Calculations on the FeP2(101)/cubic CdS(100) interface with r2SCAN+rVV10 yield a separation work of 1.62 J m⁻², a minimum interfacial distance of 2.10 angstrom and an interface dipole of -1.34 eV.